CaPb4Te5 (space group I4/m), wavelength: 850, thickness: 600, diameter: 5, bias: 1.2, gap: HSE06, bands: hse06
functional: a photodiode's simulation (drift-diffusion, with HSE06's gap and carriers and r²SCAN+rVV10's spectrum)
PD bandwidth: 23.83 GHz
quantum efficiency at a wavelength of 850 nm: 100 %
efficiency-bandwidth product: 23.83 GHz
saturation current density J_sat: 15353.9 A/cm²